With rev-vdW-DF2, we obtain for Ru(Me-amd)2 adsorbed on Ru/Si-terminated CsCl-type RuSi(110) (Me-amd: N,N'-dimethylacetamidinate) (remark: this method missed its lab check) an energy of formation from Ru(s), CH$_4$(g), NH$_3$(g) and H$_2$(g) of 7.12 eV.
Calculations on CaCu$_5$ (space group P6/mmm, hexagonal) (r2SCAN-relaxed structure) with PBEsol + Boltzmann transport with a constant mean free path (remark: the same calculation in r2SCAN missed its lab check) yield an apparent carrier density 1/(e·abs(⟨R$_H$⟩)) at 295 K of 4.85 ×10²² cm⁻³ and a Hall-effect mobility at 295 K per nm of carrier mean free path of 1.36 cm² V⁻¹ s⁻¹.
Calculations on a zirconium substitutional on niobium (ZrNb) in rhombohedral LiNbO$_3$ (space group R3c, rhombohedral) with DD-RSH-CAM (remark: less sure for a partly filled d or f shell; this method missed its lab check) yield a (3+/−) charge transition level above the VBM of 2.00 eV and a (3+/−) charge transition level below the CBM of 4.30 eV.
Calculations on the reaction Co(cyclo[C(CHCH3)CHCHCHCH])* → Co* + cyclo[C(CHCH3)CHCHCHCH]* on Co(0001) with rev-vdW-DF2 yield a length of the breaking Co-C bond in the transition state of 2.53 angstrom, a magnitude of the TS imaginary frequency with the slab atoms held fixed of 23 cm-1, a net Bader charge of the adsorbate at the transition state of -0.52 e and a change in forward activation energy on including zero-point energy of -0.01 eV.
Calculations on the aqueous reaction CH3C(O)OOH + Ge(OH)(GeH3)3 → CH3COOH + Ge(OH)(GeH3)2(OGeH3) (undissociated molecules at 1 mol/L in pure water, no explicit solvent) with ωB97M-V/C-PCM//B3LYP-D4 (remark: checked against only a few measurements) yield a ΔG$_{rxn}$ at 25 °C of -359.8 kJ mol⁻¹.
With r2SCAN+rVV10, we obtain for t-phase HfO$_2$ (P42/nmc) with 9.38% Be (cation-site basis) and 4.69% compensating O vacancies (O-site basis) (unstressed, disorder represented by a single Hf$_{29}$Be$_3$O$_{61}$ quasirandom cell) (remark: the tetragonal cell is distorted, and is tetragonal only on average) a volume/cation of 32.92 Å³.
Calculations on monoclinic (P21/c) HfO$_2$ with V on 3.12% of cation sites and N on 1.56% of anion sites (unstressed, disorder represented by a single Hf$_{31}$VO$_{63}$N quasirandom cell) with r2SCAN+rVV10 (remark: not checked against measurements) yield a shortest cell edge in the pseudocubic setting of 5.087 angstrom, a pseudocubic lattice parameter b$_{pc}$, with a$_{pc}$ ≤ b$_{pc}$ ≤ c$_{pc}$ of 5.172 angstrom and a longest cell edge in the pseudocubic setting of 5.258 angstrom.
With DFT (LDA), we obtain for anti-aligned bilayer SnSe$_2$ under interlayer sliding (initial stacking AbC AcB, final stacking AbC BaC) (under +2% biaxial strain, stacking listed bottom to top, anions in uppercase) (remark: not checked against measurements) a formation energy of a shear domain wall within the FK model of 0.945 eV/nm, a FK-model line energy of a tensile stacking boundary of 1.513 eV/nm and a tensile domain wall width (Frenkel-Kontorova model) of 3.80 nm.
Calculations on the reaction GeCl4(g) + H* → GeCl3* + HCl(g) (exchange with a surface group; the two bonds swap partners) at a surface Si atom on H-covered Si(001)-2×1 (2.36 nm² cell) with rev-vdW-DF2//r2SCAN+rVV10 (remark: not checked against measurements) yield a ΔE‡ (from the adsorbed state) of 1.46 eV, an E$_{TS}$ relative to separated reactants of 1.14 eV, a backward barrier from the adsorbed products of 1.66 eV and a max(E$_j$ − E$_i$) over all states i and later states j of the reaction path, including the desorbed state of 1.46 eV.
With r2SCAN + T-matrix and Boltzmann transport, we obtain for a zinc substitutional on silicon (ZnSi) in 3C-SiC ([defect] = 1×10²⁰ cm⁻³, q = -2, ignoring scattering from mobile carriers) (remark: this method missed its lab check on dopants that give free carriers; the defect's scattering is probably a little low) an average phonon-defect relaxation rate 1/τ at 2 THz, force-constant change only of 0.035 ns⁻¹, an average phonon-defect relaxation rate 1/τ at 3 THz, force-constant change only of 0.18 ns⁻¹, an average phonon-defect relaxation rate 1/τ at 4 THz, force-constant change only of 0.69 ns⁻¹, an average phonon-defect relaxation rate 1/τ at 6 THz, force-constant change only of 10 ns⁻¹, an average phonon-defect relaxation rate 1/τ at 8 THz, force-constant change only of 110 ns⁻¹ and an average phonon-defect relaxation rate 1/τ at 12 THz, force-constant change only of 73 ns⁻¹.
Calculations on the hcp Ru(0001) / C11b Re2Al(103) junction (bottom-to-top order, commensurate at 18:6 surface unit cells, ≤2.8% strain, close-packed directions aligned) with DFT (r2SCAN) (remark: an idealized interface; a lower structure may exist) yield a vertical spacing between the top Ru plane and the bottom Re$_2$Al plane of 2.21 angstrom, an interfacial Ru-Al bond length (shortest), lower Ru and upper Re$_2$Al of 2.55 angstrom and an interfacial Ru-Re bond length (shortest), lower Ru and upper Re$_2$Al of 2.54 angstrom.
With PBEsol ΔSCF on r2SCAN+rVV10 geometries, we obtain for an O atom (in a molecule with no bond to the surface; bonded to S) of intact adsorbed MeSO3H on α-cristobalite SiO2(101) with 4.9 single silanols per nm² (coverage 0.61 per nm²) (remark: not checked against measurements) an O 1s XPS chemical shift from O bound to S in gas-phase methanesulfonic acid (MSA) of -0.63 eV.